{"compound": "orthorhombic C1 I1 N1", "space_group": "Pmmn, #59", "system": "at 1.5 GPa", "method": "HSE06+D3", "computed band gap [eV]": 4.94}
{"compound": "hexagonal Au1 Bi1 Mg1", "space_group": "P63/mmc, #194", "method": "HSE06", "computed band gap [eV]": 0.00}
{"compound": "monoclinic Al3 As2 In2 Sb3", "space_group": "Cm, #8", "method": "B1WC", "computed band gap [eV]": 1.26}
{"compound": "orthorhombic Ag1 Cl5 Mg2", "space_group": "Cmcm, #63", "method": "LDA", "computed band gap [eV]": 2.49}
{"compound": "triclinic As2 Fe3 O8", "space_group": "P-1, #2", "system": "under biaxial strain of +2% in the (001) plane, other dimensions fixed", "method": "r2SCAN", "computed band gap [eV]": 0.40}
{"compound": "Hf2AlN", "space_group": "R-3m", "method": "r2SCAN", "computed band gap [eV]": 0.00}
{"compound": "tetragonal Ga1 Ni7", "space_group": "I4/mmm, #139", "method": "rMS-RPBEl", "computed band gap [eV]": 0.00}
{"compound": "triclinic S2 Se2 Sn1 Ti1", "space_group": "P-1, #2", "system": "in the SnSiS2Se2 lattice", "method": "r2SCAN+D3(BJ)", "computed band gap [eV]": 0.00}
{"compound": "tetragonal Al1 Cl1 H4 Na2 O4", "space_group": "P4/nmm, #129", "method": "WC", "computed band gap [eV]": 4.53}
{"compound": "orthorhombic Cu1 Si2 Sr1", "space_group": "Cmcm, #63", "method": "HSE06", "computed band gap [eV]": 0.00}
{"compound": "InSnBi", "space_group": "Pnma", "system": "+1.5% biaxial strain in the (010) plane", "method": "HSE06", "computed band gap [eV]": 0.00}
{"compound": "Ag2LiSbS4", "space_group": "I-42m", "method": "HSEsol", "computed band gap [eV]": 1.64}
{"compound": "orthorhombic C2 N5 Nb6 Ti1", "space_group": "Imm2, #44", "method": "HSE06", "computed band gap [eV]": 0.00}
{"compound": "C2H6Zn", "space_group": "P21/c", "system": "at 8 GPa", "method": "HSE12s", "computed band gap [eV]": 4.99}
{"compound": "orthorhombic Ag2 Al6 Mo1 Ni1", "space_group": "Amm2, #38", "system": "at 6 GPa", "method": "HSE06", "computed band gap [eV]": 0.00}
{"compound": "monoclinic Bi1 Fe1 Na2 O4", "space_group": "P2/m, #10", "system": "in the Na2TlFeO4 lattice", "method": "PBEsol+DMFT", "computed band gap [eV]": 3.08}